TaNb<sub>2</sub>AlCN<sub>3</sub> [Pmm2] was studied in MACE-MPA-0 (machine-learned potential) (remark: doubtful: the cell and its end members may not have kept one structure), where its enthalpy of mixing ΔH<sub>mix</sub> from the Pmm2 end members Nb<sub>3</sub>AlCN<sub>3</sub> and Ta<sub>3</sub>AlCN<sub>3</sub> equals 7.100 meV per atom.
Ta<sub>2</sub>NbAlCN<sub>3</sub> [Pmm2] was studied in GGA-PBEsol (remark: doubtful: it includes the strain energy of another functional's geometry), where its enthalpy of mixing ΔH<sub>mix</sub> from the Pmm2 end members Nb<sub>3</sub>AlCN<sub>3</sub> and Ta<sub>3</sub>AlCN<sub>3</sub> equals -17.64 meV per atom.